First-principles data

- N_O defect in a-In-Ga-Zn-O with a cation ratio of In:Ga:Zn = 1:3:2, Fermi level at the conduction band minimum, against ½N2 and ½O2: DD-PBE0 (remark: a learned potential made the glass; not checked against measurements, and a related check on crystals missed; a single hole may be bound too weakly) standard deviation over sites of the formation energy (charge 0) 0.25 eV
- O vacancy with two H inside, in amorphous GaZnO (cation ratio Ga:Zn = 2:1), Fermi level at the conduction band minimum, against ½O2 and ½H2: HSE06 (relaxed in HSE06) (remark: a learned potential made the glass; not checked against measurements) standard deviation over sites of the formation energy (charge +2) 0.59 eV, standard deviation over sites of the formation energy (charge 0) 0.24 eV